## Ca2AgCuS2F2 [P-4m2]
PET-MAD-S 1.6 (machine-learned potential) results
lowest Γ-point phonon frequency excluding acoustic modes (imaginary reported as negative): -50.19 cm-1

## double perovskite Ba2CdO6W, at 6 GPa
PBEsol results
average volume per atom: 13.9 A^3/atom

## HoNiBi [F-43m]
HSE06 results
calculated energy band gap: 0.00 eV

## orthorhombic Ta-Ti-Ru compound TaTiRu$_{2}$ [Pmma], +1.5% (010) biaxial strain
r²SCAN results
average volume per atom: 15.7 A^3/atom

## tetragonal Lu$_{5}$CSe$_{4}$ [I4], with the lattice vectors of La$_{5}$CSe$_{4}$
HSE06 results
DOS within ~0.2 eV of E$_{F}$: 0.509 states/eV per atom

## tetragonal Ta-Ru-W-Mo compound TaRuW$_{2}$Mo$_{2}$ [I4/mmm], with the lattice vectors of TaTiW$_{2}$Mo$_{2}$
r²SCAN results
mean NN distance: 2.743 Å
mean Ru-site bond distance (CN = 8): 2.740 Å

## orthorhombic PtNO$_{2}$F$_{6}$ [Cmmm], -0.8% axial strain in the [010] direction
r2SCAN+D3(BJ) results
DOS within ~0.2 eV of E$_{F}$: 0.545 states/eV per atom
spin polarization near the Fermi level: -94.10 %
highest spin moment of any atom: 0.479 μB
E(ε) − E(0): 0.137 meV atom⁻¹
stress along the uniaxial loading direction (positive for tension): -0.303 GPa

## C12H12Cl4AgN2 [P-1]
r2SCAN+D3(BJ) results
volumetric mass density: 2.028 g/cm^3
mean NN distance: 1.309 Å
lattice parameter a: 6.729 Å
length of lattice vector b: 7.266 Å
lattice parameter c: 8.365 Å
mean Ag-site bond distance (CN = 4): 2.455 Å

## tetragonal rubidium scandium bismuth sulfide Rb$_{2}$Sc$_{2}$Bi$_{2}$S [I4/mmm], with the lattice vectors of Cs$_{2}$Sc$_{2}$Bi$_{2}$S
r2SCAN+rVV10 results
DOS within ~0.2 eV of E$_{F}$: 0.196 states/eV per atom

## rhombohedral GeSi$_{7}$ [R-3m]
r²SCAN results
lattice parameter a: 3.866 Å
lattice parameter c: 75.75 Å
volumetric mass density: 2.736 g/cm^3
mean NN distance: 2.362 Å

## Cu4Se [P-421c]
SevenNet-0 (machine-learned potential) results
average volume per atom: 14.3 A^3/atom

## Cs3NbSe2Te2 [Fmm2]
HSE06 results
volumetric mass density: 4.061 g/cm^3
mean NN distance: 2.916 Å
lattice parameter a: 11.44 Å
length of lattice vector b: 13.88 Å
lattice parameter c: 9.319 Å
mean Cs-site bond distance (CN = 6): 3.848 Å